DFT results

[ωB97M-V/C-PCM//B3LYP-D4] the aqueous cleavage of the Ge-O bond of Ge(OH)3-OSiH3 (a cluster model of SiGe's oxide) by NH3, 3 further explicit waters, etchant at 1 mol/L, associative path (remark: this method missed its lab check): free energy of activation ΔG_act (25 °C, max. rise from reactants or any prior minimum) = 63.7 kJ mol⁻¹, log10 k (Eyring, per bond, k in s⁻¹, 25 °C, 1 M etchant) = 1.6
[PBE0-D3(BJ)/SMD//B3LYP-D4] oxidation of Si(GeH₃)₂(SiH₃)-H (a cluster analogue of SiGe) at its Si-H bond by ethaneperoxoic acid in aqueous media, one-step oxidation, [etchant] = 1 M, 3 extra explicit H2O (remark: this method missed its lab check; B3LYP-D4 and ωB97M-V disagree, so the saddle may be misplaced): free energy of activation ΔG_act (25 °C, max. rise from reactants or any prior minimum) = 108.3 kJ mol⁻¹, log10 k (Eyring, per bond, k in s⁻¹, 25 °C, 1 M etchant) = -6.2
[HSE06 on r2SCAN geometries] amorphous InGaZnO4 (cooled at 3 K/ps), Ga atom (bonded to 4 O; 3.50 Å from the defect) at an O vacancy (charge 0; the missing O was bonded to 1 In, 1 Ga and 1 Zn; nearest metals Ga at 1.5 Å, Zn at 1.8 Å, In at 1.8 Å, In at 3.4 Å and Zn at 3.4 Å) (remark: such values missed their lab check; a learned potential made the glass): ⁷¹Ga NMR quadrupolar coupling parameter C_Q = 15.9 MHz
[DFT-r2SCAN] amorphous In-Zn-O with In:Zn = 5:1, O atom (bonded to 3 In; 2.92 Å from the defect) (the higher in coupling of 2 such) at interstitial H (charge -1; as H on metal; nearest metals In at 1.8 Å, In at 2.6 Å, In at 2.7 Å, In at 3.0 Å and In at 3.1 Å) (remark: such values missed their lab check; a learned potential made the glass; usually not the lowest form at this charge): ¹⁷O NMR quadrupolar coupling parameter C_Q = 4.70 MHz, asymmetry parameter of the nuclear quadrupole interaction = 0.55
[DFT-r2SCAN] wurtzite GaN in P63mc, Ge on Ga's site next to interstitial H, charge 0, atom: N with 4 Ga at 1.93 to 1.96 Å, 2.4 Å from the defect: QTAIM atomic charge of N in the ground state = -1.61 e, change in N Bader charge relative to the perfect crystal = 0.00 e
[r2SCAN on r2SCAN+rVV10 geometries] pristine Ir(111), intact adsorbed (1,3-cyclohexadiene)(methylcyclopentadienyl)iridium, θ = 0.98 nm⁻² (remark: partly dissociated, with a bond stretched by over 18%): work function with the adsorbate present = 3.45 eV
[a collision-limit estimate on PBE0-D3(BJ)] the gas-phase reaction TiCp2(OEt)2 → TiCp2(OEt) + OEt (remark: not checked against measurements): log10 of the upper limit to the high-pressure-limit rate constant (s⁻¹) at 200 °C = -7.4, log10 of the upper limit to the high-pressure-limit rate constant (s⁻¹) at 300 °C = -2.4, log10 of the upper limit to the high-pressure-limit rate constant (s⁻¹) at 400 °C = 1.0
[DFT (LDA)] wurtzite ZnO with 25% Be on the cation sublattice, no applied stress, one SQS realization with cell contents Zn₃₆Be₁₂O₄₈ (remark: not checked against measurements): a-axis lattice constant = 3.054 angstrom, unit-cell edge c = 4.937 angstrom
[LAK on r2SCAN geometries] a-InGaZnO (In:Ga:Zn = 3:1:1), Ga atom (bonded to 4 O; 3.59 Å from the defect) at an O vacancy holding one H (charge -1; as H on metal; the missing O was bonded to 2 In and 2 Zn; nearest metals Zn at 2.0 Å, In at 2.3 Å, In at 2.4 Å, Ga at 2.5 Å and Zn at 2.6 Å) (remark: such values missed their lab check; a learned potential made the glass; it may ionize in a larger cell; metals trap two of the electrons, and in HSE06 such forms are almost never as stable as charge +1): ⁷¹Ga NMR quadrupolar coupling parameter C_Q = -13.2 MHz
[LAK on r2SCAN geometries] a-InGaZnO (In:Ga:Zn = 5:1:6), O atom (bonded to 3 In and 1 Zn; 3.50 Å from the defect) at interstitial H (charge +1; as a hydroxyl; nearest metals In at 2.5 Å, In at 2.7 Å, In at 2.7 Å, Zn at 2.8 Å and Zn at 3.0 Å) (remark: such values missed their lab check; a learned potential made the glass): ¹⁷O NMR quadrupolar coupling parameter C_Q = 2.11 MHz
[r2SCAN+rVV10] a 3-atom Co cluster on TiN(111), with a full layer of NH in the places of the next N, lowest form found, unreacted with the surface (remark: this method missed its lab check; an idealized termination): cluster binding energy per atom vs. separated adatoms on the surface (positive = bound) = 0.34 eV, average binding energy per atom of the supported cluster, free-atom reference (positive = bound) = 3.37 eV
[optB88-vdW//rev-vdW-DF2] CH₃C(CH₂)NH₂ adsorbed on the Cu(111) surface (remark: the same calculation in rev-vdW-DF2 missed its lab check on binding energies): Gibbs adsorption energy within the harmonic approximation at 200 °C and 10 Pa = 0.33 eV, Gibbs adsorption energy within the harmonic approximation at 300 °C and 10 Pa = 0.57 eV, Gibbs adsorption energy within the harmonic approximation at 400 °C and 10 Pa = 0.81 eV
[LC-ωPBE-D3(BJ)/SMD//B3LYP-D4] the aqueous cleavage of the Si-N bond of SiF3-NHSiH3 (a cluster model of silicon nitride) by H2F3⁻, 3 further explicit waters, etchant at 1 mol/L, associative path (remark: this method missed its lab check): Gibbs free energy of the third intermediate (adduct) relative to the separated reactants at 25 °C = -60.5 kJ mol⁻¹, ΔG‡ of TS4 (H transfer) measured from the separated reactants at 25 °C = -47.8 kJ mol⁻¹, free energy of the adduct INT4 relative to the isolated reactants at 25 °C = -49.8 kJ mol⁻¹, ΔG(TS5, Si-N breaking) at 25 °C relative to separated reactants = -17.5 kJ mol⁻¹, ΔG of the product complex vs. separated reactants (25 °C) = -57.3 kJ mol⁻¹
[r2SCAN + spin-orbit coupling + Boltzmann transport with a constant mean free path] Ga₃Zr₂ in Fdd2, r2SCAN-optimized geometry with lattice parameters c < a < b (remark: the same calculation in r2SCAN missed its lab check): n_H(295 K) from the magnitude of the mean Hall coefficient = 1.35 ×10²² cm⁻³, Hall mobility μ_H at 295 K per nanometer of mean free path = 2.37 cm²/(V s)
[r2SCAN+rVV10] MeSH adsorbed on Si(100)-(2×1), with one OH and one H on each dimer, and every OH on the same side of the row, undissociated, 0.85 molecules/nm²: q_ads (Bader, net) = 0.05 e, change in vacuum level on adsorption = 0.16 eV
[LAK] Ca₂Pd₃Sb₄ in I4/mmm, after r2SCAN structural relaxation: resistivity–mean free path product for transport along a, constant-λ approximation = 14.3 ×10⁻¹⁶ Ω m², product of bulk resistivity and electron mean free path for current along c, with constant mean free path = 101 ×10⁻¹⁶ Ω m², ρ_0λ from the directionally averaged conductivity in the constant-mean-free-path approximation = 20.0 ×10⁻¹⁶ Ω m²
[rev-vdW-DF2] Cl-transfer step from adsorbed Zn(C₂H₅)Cl to the Ru(0001) surface, Zn(C₂H₅)Cl* → Zn(C₂H₅)* + Cl* (remark: this method missed its lab check; no saddle, as the path falls straight to the products; a reactant or product has no intact minimum): E_max of the proposed path vs. gas-phase reactant = -1.39 eV
[HSE06 + one-dimensional multiphonon theory] C in Fd-3m, Sb on C's site, net spin 0 μB at charge +1 and 1 μB at charge 0 (remark: from an extrapolated curve; near or past the s-wave limit, so it only shows fast capture; such values missed their lab check badly, and real capture can be far faster): direct multiphonon electron capture cross-section at 300 K, charge state +1 = 5.9e-13 cm², direct multiphonon electron capture cross-section at 150 K, charge state +1 = 9.9e-13 cm², direct multiphonon electron capture cross-section at 450 K, charge state +1 = 4.5e-13 cm², electron trapping coefficient at 300 K via direct multiphonon emission, trap charge state +1 prior to capture = 9.9e-06 cm³/s, apparent activation energy for thermally activated electron capture, from σ_n(T) near 300 K, capture at charge +1 = -0.02 eV
[r2SCAN+rVV10] wurtzite AlN with 33.3% Y on the cation sublattice, film orientation (0001), +3% biaxial strain, Al₃₂Y₁₆N₄₈ simulation cell, one quasi-random structure (remark: this method missed its lab check): electromechanical coupling coefficient k_t² = 19.3 %
[rev-vdW-DF2] decomposition of surface-bound cyclo[CH(SiH)CHCHCHCH] to surface cyclopentadienyl and surface SiH on NiSi₂(111) terminated by Si (remark: not checked against measurements): reaction energy E_rxn, non-interacting separate adsorbates = 0.23 eV
[DFT-HSE06] an O vacancy with added H near the interface of amorphous HfO2 on amorphous InGaZn4O7, 1.8 Å into the amorphous InGaZn4O7 from interface 1 (remark: one site in one model; the passivant doesn't stay bonded at the defect): net spin moment, q = +2 = 1 μ_B, nearest-neighbour distance of the H atom (H–O), q = +2 = 1.014 angstrom, intrinsic atomic orbital charge, H atom, q = +2 = 0.34 e, largest atomic Hirshfeld spin population, on In, charge state +2 = 0.28 μ_B
[rev-vdW-DF2] CH₂NC on the Ru/Si-terminated CsCl-type RuSi(110) surface: total net Bader charge summed over the adsorbate atoms = -0.97 e, ΔΦ_ads at an area of 0.97 nm² per adsorbate = -0.81 eV, ω_max of the adsorbate (harmonic) = 3142 cm-1
[binary-encounter-Bethe (BEB) theory on Hartree-Fock orbitals with an ωB97M-V threshold] gaseous SiCl2(OSiMe3), name: dichloro(trimethylsiloxo)silicon (remark: not checked against measurements): ionization rate constant K_iz for Maxwellian electrons at T_e = 2 eV = 3.8e-16 m³/s, ionization rate constant K_iz for Maxwellian electrons at T_e = 3 eV = 3.3e-15 m³/s, ionization rate constant K_iz for Maxwellian electrons at T_e = 5 eV = 2.4e-14 m³/s, ionization rate constant K_iz for Maxwellian electrons at T_e = 10 eV = 1.4e-13 m³/s
[RPBE on r2SCAN geometries] gallium interstitial in amorphous Ti₃₇Al₂₇C₃₆, seeded in the largest open-volume sites and relaxed, site-averaged (remark: the same calculation in r2SCAN missed its lab check; a learned potential made the glass; some hops don't start from their lowest state; single hops understate the barrier to diffusion): activation energy of the lowest-barrier elementary jump = 0.89 eV, solution energy at the transition state of the lowest-barrier hop (bulk Ga reference) = 1.35 eV